Simulation summary

formula; symmetry; case; experiment; theory; E_form [eV atom⁻¹]
Ti5VIr2; P-4m2; -; -; r2SCAN; -0.60
intermetallic Re4Ir5Zn; P-6m2, No. 187; -; -; PBE; -0.20
Rb2CuVS4; Fddd; -; -; PBE; -1.05
lithium nickel titanium oxide Li2Ni4TiO8; P-1, No. 2; -; -; r2SCAN; -1.80
intermetallic Sm2Tl; P6_3/mmc, No. 194; -; -; PBE; -0.27
Al2(SeO3)3·6H2O; P-62c; -; -; r2SCAN+rVV10; -1.38
NaZnH3; Pm-3m; -; -; PBE; -0.01
intermetallic Ni9In5; P-6m2, No. 187; -; -; r2SCAN; -0.11
K2MoO2S2; C2/c; -; -; r2SCAN+rVV10; -1.72
rubidium sodium manganese oxide Rb2NaMnO4; P2_1/m, No. 11; -; -; r2SCAN+U; -1.82
TlRu(PO4)2; R-3; -; -; r2SCAN; -1.80
intermetallic ThPt2; Imma, No. 74; spin polarisation off; -; PBE; -1.09
rubidium iron fluoride Rb2FeF6; I4/mmm, No. 139; -; -; HSE06; -2.57
scandium iodide (ScI3); R-3, No. 148; -; formation enthalpy = -531.7 kJ/mol (298 K); r2SCAN+D4; -1.45
cesium iron mercury arsenide CsFeHgAs; P4/nmm, No. 129; -; -; PBE; -0.27
AgHgSI; Pmc2_1, No. 26; -; -; r2SCAN+rVV10; -0.26
thallium iron fluoride Tl3FeF5; Cmcm, No. 63; -; -; r2SCAN+U; -2.05
cesium gold selenide Cs5AuSe3; Cccm, No. 66; -; -; r2SCAN+rVV10; -1.09
niobium vanadium chloride NbVCl6; Fdd2, No. 43; -; -; PBE; -1.27
rubidium thallium lutetium fluoride RbTl2LuF6; P2_1/c, No. 14; -; -; PBE; -2.88
Li3Ni2O2F3; I4/mmm, No. 139; -; -; B3LYP; -2.47
TlBiOF2; P4/nmm; -; -; optB86b-vdW; -1.83
tungsten nickel silicide W2Ni3Si; R-3m, No. 166; -; -; PBE; -0.31
beryllium silicate (Be2SiO4); I-42d, No. 122; -; Be2SiO4 (R-3): formation enthalpy = -2117 kJ/mol (298 K); PBE; -2.68